Simulation summary

Within r2SCAN+SOC, rhombohedral Zr4C3P (R-3m, rhombohedral) is found to have a calculated band gap E_g of 0.00 eV.

Rhodium-site copper (Cu_Rh) in tetragonal NbRh (P4/mmm, tetragonal) (site fraction 1/16) was studied in PBEsol (remark: doubtful), where its substitution energy E_sub equals 0.91 eV.

Within PBEsol, monoclinic LuScH2O2Se2 (Pm, monoclinic) is found to have a hole conductivity effective mass (directional harmonic mean) of 0.658 m₀ and a mixing enthalpy with respect to P21/m LuHOSe and P21/m ScHOSe of 5.928 meV atom⁻¹.

Sn4Ge3Si5 (P3m1) was studied in r2SCAN, where its lattice parameter a equals 4.151 Å and its unit cell dimension c equals 20.47 Å.

Within PBEsol, tetragonal Y4RuCu3 (P4/mmm, tetragonal) is found to have a formation energy per atom of -0.25 eV per atom.

A (100)-oriented film of Sc2Zn2Sn (approximately 10 Å thick, indexed in the ordered unit cell, with Hf on the outermost Sc sites) was studied in LDA, where its work function equals 4.20 eV.

orthorhombic RuWO5(110) surface (Pmma, orthorhombic) (slab thickness = 6.7 Å) was studied in r2SCAN (remark: doubtful), where its work function equals 5.45 eV.

Within r2SCAN, rutile titania(001) surface (slab thickness = 4.4 Å) is found to have an average distance from each atom to its closest neighbor of 1.869 Å, a distance between the top and bottom atomic planes of the slab of 2.881 Å and a minimum interatomic distance of 1.853 Å.

Within optB86b-vdW, a neutral cadmium vacancy (V_Cd) (next to 2 S, 1 Se and 1 Te) in trigonal Cd6S2Se3Te (P31m, trigonal) (cell size N_atoms = 36) (remark: doubtful: the moment doesn't fit the electron count, so bands are partly filled on this k-mesh) is found to have a net spin magnetisation per cell of 0.991 Bohr magnetons and a max. atomic spin moment m_s of 0.260 Bohr magnetons.

Zn substituting for Co in CoCu7 (P4/mmm) (1 in 4) was studied in PBEsol, where its lattice parameter a equals 3.568 Å, its unit cell dimension c equals 7.087 Å, its average nearest-neighbor distance at the 12-coordinate dopant site equals 2.533 Å and its volume change per atom equals 0.611 %.

Sr2Cu3S4O (Imm2) was studied in PBEsol, where its electronic density of states near the Fermi level (within about 0.4 eV) equals 0.515 states/eV per atom.

tetragonal ScZrTaO6 (P42nm, tetragonal) was studied in TM, where its effective mass of electrons equals 1.39 m₀.

InSn2 (I4/mmm) was studied in TM, where its volume equals 25.5 Å3/atom.

Within r2SCAN, K2LiSb (Cmcm) is found to have a calculated band gap E_g of 1.29 eV.

Within PBEsol, monoclinic Sr4TeSeH4 (P2/m, monoclinic) (remark: doubtful: it relaxed to a cell whose proportions differ from the given one's by over 8%) is found to have an effective mass of electrons of 0.40 m₀.

A substitutional lead dopant (Pb_Cr) (14-fold site) in A15 chromium metal (site fraction 1/32) was studied in PBEsol, where its electronic density of states near the Fermi level (within about 0.4 eV) equals 0.886 states/eV per atom.

hexagonal CsSnBi (P63mc, hexagonal) was studied in vdW-DF-C09, where its volume equals 42.2 Å3/atom.

Vanadium-site lanthanum (La_V) in paramontroseite vanadium(IV) oxide (Pnma, orthorhombic) (site fraction 1/8) was studied in vdW-DF-cx, where its electronic density of states near the Fermi level (within about 0.4 eV) equals 0.315 states/eV per atom, its spin polarisation in the vicinity of the Fermi level equals 77.09 %, its net spin magnetisation per cell equals 5.982 Bohr magnetons and its max. atomic spin moment m_s equals 1.608 Bohr magnetons.

Within r2SCAN, trigonal La3In2Ge(10-10) surface (P-3m1, trigonal) (slab thickness = 9.3 Å) is found to have a work function of 3.05 eV.

trigonal Pd2NiTe6 (P-31m, trigonal) was studied in r2SCAN+rVV10, where its volume equals 24.0 Å3/atom.

Within PBEsol+DMFT, Nb2W5Mo5 (C2/m) is found to have a highest long-lived on-site d-electron moment in the paramagnetic (PM) phase of 0.067 Bohr magnetons and a largest instantaneous d-shell magnetic moment of 1.732 Bohr magnetons.

The (010) surface of Hg2Zn2STe3 (Cm) (8.7 Å film) was studied in r2SCAN+D4, where its surface energy per unit area equals 0.26 J/m2.

Within PBEsol, monoclinic ordered YAgSe0.75S0.25Te (Pm, monoclinic) is found to have a formation energy per atom of -1.08 eV per atom.

Within LDA+U, orthorhombic ordered Hf0.25Zr0.5Ti0.25O2(100) surface (Imm2, orthorhombic) (slab thickness = 10.1 Å) (remark: doubtful: it includes the strain energy of another functional's geometry) is found to have a surface energy per unit area of 1.34 J/m2.

A neutral Pd vacancy in Sr2PdAg3Sb4 (P-4m2) (40-atom cell) was studied in r2SCAN, where its electronic density of states near the Fermi level (within about 0.4 eV) equals 0.381 states/eV per atom.

Within HSE06, a neutral H interstitial in NaBiHf2O6 (R3) (40-atom cell) is found to have a calculated maximum bandgap in the neighbourhood of the Fermi energy of 2.354 eV, a calculated gap between the highest occupied and lowest unoccupied levels of 1.259 eV, a net spin magnetisation per cell of 1 Bohr magnetons and a max. atomic spin moment m_s of 0.226 Bohr magnetons.

trigonal Ta2TiSiC4 (P3m1, trigonal) was studied in HISS, where its calculated band gap E_g equals 0.00 eV.

Within r2SCAN+rVV10, copper-site cadmium (Cd_Cu) in monoclinic CoCuF6 (C2/m, monoclinic) (site fraction 1/4) is found to have a net spin magnetisation per cell of 23 Bohr magnetons and a max. atomic spin moment m_s of 3.354 Bohr magnetons.

Cd substituting for In in CuIn2Bi2 (C2/c) (1 in 12) was studied in MACE-MPA-0 (machine-learned potential), where its substitution energy E_sub equals 0.03 eV.

Within MS-B86bl, tetragonal V3W3N4 (P4mm, tetragonal) is found to have a calculated band gap E_g of 0.00 eV.

monoclinic Co3TlInO8 (Cm, monoclinic) was studied in r2SCAN, where its net magnetization equals 0.08 μB/atom.

Within r2SCAN+SOC, monoclinic Sc4ZnPt7 (C2, monoclinic) (long dopant–dopant distance) (remark: doubtful: it includes the strain energy of another functional's geometry) is found to have an E_int of the pair (< 0 for attraction) of 0.244 eV.